DFT results

[DFT-HSE06] AgTaTeO6 [P-31c]: electronic permittivity = 3.90, refractive index = 1.98, birefringence = 0.280, reflectance below the gap = 0.108, electronic polarisability = 14.5 Å³ per formula unit
[DFT-HSE06] Sr3Fe2O5Cl2 [I4/mmm]: electronic permittivity = 4.08, refractive index = 2.02, birefringence = 0.106, reflectance below the gap = 0.114, electronic polarisability = 22.6 Å³ per formula unit
[DFT-r2SCAN] KNaC2 [Pnma]: electronic permittivity = 2.68, ionic permittivity = 3.90, refractive index = 1.64, birefringence = 0.143, reflectance below the gap = 0.058, electronic polarisability = 6.55 Å³ per formula unit
[DFT-HSE06] MnAsO4·H2O [C2/c]: electronic permittivity = 3.31, refractive index = 1.82, birefringence = 0.188, reflectance below the gap = 0.085, electronic polarisability = 9.99 Å³ per formula unit
[DFT-r2SCAN] Na2MgSi5O12 clinopyroxene: electronic permittivity = 2.72, ionic permittivity = 4.37, refractive index = 1.65, birefringence = 0.013, reflectance below the gap = 0.060, electronic polarisability = 17.7 Å³ per formula unit
[DFT-HSE06] Bi3O5 [P-1]: electronic permittivity = 5.47, refractive index = 2.34, birefringence = 0.205, reflectance below the gap = 0.161, electronic polarisability = 19.1 Å³ per formula unit
[r2SCAN and r2SCAN+rVV10] SrCaAuSb [F-43m]: electronic permittivity = 23.2, ionic permittivity = 12.5, refractive index = 4.82, birefringence = 0.000, reflectance below the gap = 0.431, electronic polarisability = 23.5 Å³ per formula unit
[DFT-HSE06] CaFe3(CO3)4 [R3]: electronic permittivity = 2.99, refractive index = 1.73, birefringence = 0.205, reflectance below the gap = 0.071, electronic polarisability = 20.2 Å³ per formula unit
[r2SCAN+U and HSE06] Mn2FeSbO6 [P21/c]: electronic permittivity = 4.76, refractive index = 2.18, birefringence = 0.044, reflectance below the gap = 0.138, electronic polarisability = 14.4 Å³ per formula unit, highest polar longitudinal frequency = 734 cm-1
[DFT-HSE06] Na4MgGe2Se6 [C2]: electronic permittivity = 5.01, refractive index = 2.24, birefringence = 0.140, reflectance below the gap = 0.146, electronic polarisability = 43.1 Å³ per formula unit
[r2SCAN and HSE06] LaInIrO6 [P-31c]: electronic permittivity = 5.66, ionic permittivity = 19.0, refractive index = 2.38, birefringence = 0.243, reflectance below the gap = 0.167, electronic polarisability = 18.7 Å³ per formula unit
[DFT-r2SCAN] CaLaAl3O7 [P21]: electronic permittivity = 3.13, ionic permittivity = 8.70, refractive index = 1.77, birefringence = 0.011, reflectance below the gap = 0.077, electronic polarisability = 15.5 Å³ per formula unit
[DFT-HSE06] Zn4MnSe5 [Cm]: electronic permittivity = 5.90, refractive index = 2.43, birefringence = 0.006, reflectance below the gap = 0.174, electronic polarisability = 34.3 Å³ per formula unit
[DFT-r2SCAN] CuSCN [P63mc]: electronic permittivity = 4.59, ionic permittivity = 0.71, refractive index = 2.14, birefringence = 0.563, reflectance below the gap = 0.132, electronic polarisability = 8.82 Å³ per formula unit
[r2SCAN+U and HSE06] monoclinic bismuth chromite: electronic permittivity = 6.07, ionic permittivity = 32.0, refractive index = 2.46, birefringence = 0.067, reflectance below the gap = 0.179, electronic polarisability = 8.93 Å³ per formula unit
[DFT-HSE06] CsRb2PdF5 [P4/mbm]: electronic permittivity = 2.28, refractive index = 1.51, birefringence = 0.019, reflectance below the gap = 0.041, electronic polarisability = 13.1 Å³ per formula unit
[DFT-r2SCAN] RbNbB2O6 [Pmn21]: electronic permittivity = 3.16, ionic permittivity = 6.93, refractive index = 1.78, birefringence = 0.047, reflectance below the gap = 0.078, electronic polarisability = 14.1 Å³ per formula unit [experiment: RbNbB2O6 (phase not stated): refractive index 1.777 (at 589 nm, middle principal value)]
[DFT-r2SCAN] CsDyMo2O8 [P2/c]: electronic permittivity = 3.45, ionic permittivity = 6.94, refractive index = 1.86, birefringence = 0.063, reflectance below the gap = 0.090, electronic polarisability = 20.8 Å³ per formula unit
[DFT-HSE06] Dy2CuGe4O12 [P-1]: electronic permittivity = 3.23, refractive index = 1.80, birefringence = 0.071, reflectance below the gap = 0.081, electronic polarisability = 25.5 Å³ per formula unit
[DFT-HSE06] inverse spinel nickel manganite [Imma]: electronic permittivity = 6.42, refractive index = 2.53, birefringence = 0.186, reflectance below the gap = 0.188, electronic polarisability = 11.4 Å³ per formula unit
[r2SCAN and r2SCAN+rVV10] SbPS [P1]: electronic permittivity = 9.54, ionic permittivity = 2.19, refractive index = 3.09, birefringence = 0.355, reflectance below the gap = 0.261, electronic polarisability = 14.0 Å³ per formula unit
[DFT-HSE06] SrFeRuO6 [P312]: electronic permittivity = 6.57, refractive index = 2.56, birefringence = 0.976, reflectance below the gap = 0.192, electronic polarisability = 18.3 Å³ per formula unit
[DFT-HSE06] Ba3Bi2O6 [I4/mmm]: electronic permittivity = 5.30, refractive index = 2.30, birefringence = 0.185, reflectance below the gap = 0.156, electronic polarisability = 29.9 Å³ per formula unit
[DFT-HSE06] Ba3W2O9 [R-3c]: electronic permittivity = 3.76, refractive index = 1.94, birefringence = 0.033, reflectance below the gap = 0.102, electronic polarisability = 23.8 Å³ per formula unit
[DFT-HSE06] fergusonite YNbO4 [C2/c]: electronic permittivity = 4.19, refractive index = 2.05, birefringence = 0.100, reflectance below the gap = 0.118, electronic polarisability = 9.09 Å³ per formula unit
[r2SCAN+U and HSE06] MnAlW2O8 [Pc]: electronic permittivity = 5.21, ionic permittivity = 13.3, refractive index = 2.28, birefringence = 0.168, reflectance below the gap = 0.153, electronic polarisability = 17.9 Å³ per formula unit
[r2SCAN and r2SCAN+rVV10] AuInSe2 [I-42m]: electronic permittivity = 6.92, ionic permittivity = 3.42, refractive index = 2.63, birefringence = 0.156, reflectance below the gap = 0.202, electronic polarisability = 17.6 Å³ per formula unit
[DFT-HSE06] Sr2ScMoO6 [P21/c]: electronic permittivity = 4.85, refractive index = 2.20, birefringence = 0.065, reflectance below the gap = 0.141, electronic polarisability = 17.3 Å³ per formula unit
[DFT-HSE06] CdI2-type silicon disulfide: electronic permittivity = 6.03, refractive index = 2.46, birefringence = 0.582, reflectance below the gap = 0.177, electronic polarisability = 8.22 Å³ per formula unit
[r2SCAN and r2SCAN+rVV10] In2S3 (indium sulfide) [Imm2]: electronic permittivity = 5.61, ionic permittivity = 6.19, refractive index = 2.37, birefringence = 0.053, reflectance below the gap = 0.165, electronic polarisability = 18.7 Å³ per formula unit [experiment: In2S3 (I41/amd): electronic permittivity 6.5; In2S3 (γ, P-3m1): refractive index 2.84 (300 K, Sb-doped)]
[r2SCAN+U and HSE06] Ba3Mn2ZrO9 [P63/mmc]: electronic permittivity = 4.97, ionic permittivity = 17.3, refractive index = 2.23, birefringence = 0.147, reflectance below the gap = 0.145, electronic polarisability = 27.2 Å³ per formula unit
[r2SCAN and r2SCAN+rVV10] BaTeS3 [Pnma]: electronic permittivity = 5.93, ionic permittivity = 7.27, refractive index = 2.44, birefringence = 0.075, reflectance below the gap = 0.175, electronic polarisability = 20.9 Å³ per formula unit